## vacancy-containing HfO2, antipolar o-phase (Pbca), 3.12% of O lattice sites unoccupied without compensation, clamping: polar-phase (111) plane at 0% biaxial strain, orientation: lowest in energy for this phase, cell: Hf32O62
r2SCAN+rVV10 results
CN_eff(Hf): 6.6
average bond length of Hf: 2.132 Å
CN_eff(O): 3.4
average bond length of O: 2.130 Å

## antipolar HfO2 (Pbca, No. 61) with 3.12% C occupancy of the anion positions and 3.12% of the O positions unoccupied to compensate, Hf32C2O60 cell at its equilibrium lattice parameters
r2SCAN+rVV10 results
CN_eff(Hf): 6.7
average bond length of Hf: 2.135 Å
CN_eff(O): 3.4
average bond length of O: 2.133 Å
CN_eff(C): 3.9
average bond length of C: 2.158 Å